First-principles data

formula & system & method & remark & result \\
\hline
α-cristobalite SiO$_2$ (101) slab, OCH$_3$ coverage 4.9 nm⁻² & etch step (*O)3Si(OCH3) + HF(g) → (*O)2SiF(OCH3) + *OH (HF breaking the Si-O back bond), A$_{cell}$ = 1.63 nm² & r²SCAN+rVV10 & charges from the smooth valence density & summed Bader partial charge of the atoms supplied by the gas (transition state) -0.12 e \\
unpassivated GaAs(110) surface & etch step *AsH + HCl(g) → Cl (on 1 Ga) + *AsH-H (HCl splitting its H-Cl bond; once the site has reacted with 1 HCl), A$_{cell}$ = 1.35 nm² & r²SCAN+rVV10 & charges from the smooth valence density & summed Bader partial charge of the atoms supplied by the gas (transition state) -0.33 e; net Bader charge on the atoms originating from the gas, with the products adsorbed -0.82 e \\
AlN (000$\bar{1}$) surface, H-covered & reaction GaCl(g) + H* → GaHCl* (insertion in a surface bond) at a surface N atom, three-quarter H coverage of the outermost atoms, 1.00 nm² cell & r²SCAN+rVV10 & charges from the smooth valence density & total Bader charge of the incoming gas-phase atoms at the transition state 0.41 e; net Bader charge on the gas-derived atoms with the products adsorbed 0.77 e \\
clean (110) AlAs & reaction SbH3(g) → SbH2* + H* (dissociative adsorption; SbH2 goes to the Al atom and H to the As atom) at two bonded surface atoms (bare Al and bare As), A$_{cell}$ = 1.36 nm² & r²SCAN+rVV10 & charges from the smooth valence density & total Bader charge of the incoming gas-phase atoms at the transition state -0.57 e; net Bader charge on the gas-derived atoms with the products adsorbed -0.82 e \\
unpassivated MgO(100) surface & etch step COF2(g) → COF (on 1 Mg and 1 O) + F (on 2 Mg), with the surface's Mg-O parted (COF2 breaking its C-F bond), A$_{cell}$ = 1.41 nm² & r²SCAN+rVV10 & the saddle covers only a later part of the step; the saddle may be that of another motion; charges from the smooth valence density & summed Bader partial charge of the atoms supplied by the gas (transition state) -0.42 e \\
fluorinated wurtzite ZnO(10-10), with 11.9 F per nm² & etch step HF(g) → F (on 3 Zn) + H (on 1 O), with the surface's O-Zn parted (HF splitting its H-F bond, starting over Zn and O), 1.34 nm² cell & r²SCAN+rVV10 & the saddle covers only a later part of the step; the surface is metastable, as it has a lower form; charges from the smooth valence density & summed Bader partial charge of the atoms supplied by the gas (transition state) -0.08 e \\
clean monoclinic ZrO$_2$($\bar{1}$11) & reaction ZnEt2 → ZnEt* + Et* (dissociative adsorption), A$_{cell}$ = 1.33 nm² & r²SCAN+rVV10 & charges from the smooth valence density & net Bader charge on the gas-derived atoms with the products adsorbed 0.11 e \\
bare diamond(100), with symmetric dimers (2×1) & etch step CHF3(g) → CF2 (near the surface, with no covalent bond to it) + F (on 1 C) + H (on 1 C) (CHF3 breaking its C-F bond), 1.01 nm² cell & r²SCAN+rVV10 & r2SCAN+rVV10's magnetism here may be an artefact; charges from the smooth valence density & net Bader charge on the atoms originating from the gas, with the products adsorbed -0.57 e \\